formula, space group, case, experiment, functional, remark, result
Ga5As4Sb, Cm, "Se substituting for As (site 2 of 4), 1 in 12", -, DFT-LDA, doubtful, energy of substitution 0.14 eV
Sc2CO, R-3m, "(10-10) surface, film thickness 4.6 Å", -, r2SCAN meta-GGA, -, mean nearest-neighbour distance 2.072 angstrom; extent of the slab's atomic coordinates along the surface normal 4.715 angstrom; minimum interatomic distance 2.009 angstrom
ordered HgSe0.8Te0.2, I-4m2, "(100) surface, film thickness 6.6 Å", -, DFT (PBEsol), -, VBM depth below vacuum 5.10 eV
TaMoN2, P-6, -, -, DFT (PBEsol), "doubtful: the average over energy may be far from the value at the Fermi level itself, and can even change the other way", DOS within ~0.4 eV of EF 0.458 states/eV per atom
cotunnite (PbCl2), Pnma, "(010) surface, film thickness 9.0 Å", -, DFT (PBE), -, electron affinity 3.46 eV
In3Al2GaP3As3, Cm, "(010) surface, film thickness 6.1 Å", -, MS2, -, calculated smallest direct gap 0.872 eV
TaNbAsP, Imm2, "Sb substituting for As, 1 in 9", -, DFT (PBE), -, energy of substitution 1.64 eV
Li3PS2Se2, P-421m, "neutral antisite lithium on the selenium sublattice, periodic cell with 32 atoms", -, r2SCAN meta-GGA, doubtful, M_tot per cell 0.333 Bohr magnetons; largest atomic spin magnetic moment 0.063 Bohr magnetons
ScAl2In3N6, C2/m, "(010) surface, film thickness 4.7 Å", -, DFT (PBEsol), -, surface energy per unit area 2.44 J m-2
2H-GaSb, -, "(11-20) surface, film thickness 4.3 Å", GaSb (F-43m): ionisation energy = 4.76 eV, DFT (PBEsol), -, VBM depth below vacuum 5.10 eV
Mg4PdZn, C2/m, "(100) surface, film thickness 5.1 Å", -, DFT (PBE), -, surface energy per unit area 0.71 J m-2
GaSe, P63/mmc, -, GaSe (hexagonal (lamellar)): density = 5.01 g/cm³, DFT (PBE), -, unit cell dimension a 3.832 angstrom; cell length c 6.765 angstrom; density 5.740 g cm⁻³; mean nearest-neighbour distance 2.785 angstrom; minimum interatomic distance 2.785 angstrom
WTe2, -, ultrathin sheet, -, DFT (PBE), -, unit cell dimension a 3.489 angstrom; unit-cell parameter b 6.312 angstrom; mean nearest-neighbour distance 2.755 angstrom; thickness t measured between outermost atomic centres 4.180 angstrom; average distance d_avg from W to the 8 nearest atoms 2.797 angstrom
BaCP2, R-3m, "(10-10) surface, film thickness 6.0 Å", -, DFT (PBEsol), -, mean nearest-neighbour distance 1.963 angstrom; extent of the slab's atomic coordinates along the surface normal 5.038 angstrom; minimum interatomic distance 1.651 angstrom
CaSb2, P21/m, "substitutional gallium on the antimony site (6-fold site), 1 out of 16", -, DFT (PBEsol), -, energy of substitution 0.43 eV
ZrWC2, P-6m2, "(11-20) surface, film thickness 7.7 Å", -, r2SCAN+SOC, -, electron work function 3.89 eV
BiSb3S3Te3, Cm, "ultrathin sheet, 1 monolayer", -, r2SCAN+D3(BJ), -, calculated energy gap 0.91 eV
AuInSn2, P4/mmm, "(110) surface, film thickness 4.8 Å", -, r2SCAN meta-GGA, doubtful, DOS within ~0.2 eV of EF 0.477 states/eV per atom
Na4IrO4, I4/m, "(001) surface, film thickness 9.4 Å", -, DFT (PBEsol), -, electron work function 3.26 eV
Ti3C2Ge, P63/mmc, "B substituting for C, 25% B", -, r2SCAN meta-GGA, -, unit cell dimension a 3.119 angstrom; cell length c 17.92 angstrom; avg. dopant–NN distance (6 neighbors) 2.199 angstrom; relative variation of the volume per atom 2.250 %
ordered Ta0.5Nb0.5P, Imm2, "substitutional arsenic on the phosphorus site, x_As = 25%", -, DFT (PBEsol), -, DOS within ~0.4 eV of EF 0.244 states/eV per atom
GaAlN2, P3m1, "(11-20) surface, 9.5 Å film", -, DFT (PBE), -, VBM depth below vacuum 5.80 eV
GeC5, P3m1, "(11-20) surface, film thickness 8.3 Å", -, DFT (PBEsol), -, surface energy per unit area 0.58 J m-2
NiCu3Al4, Pmmm, "neutral missing copper atom (14-fold site), periodic cell with 32 atoms", -, DFT (PBEsol), -, DOS within ~0.4 eV of EF 0.224 states/eV per atom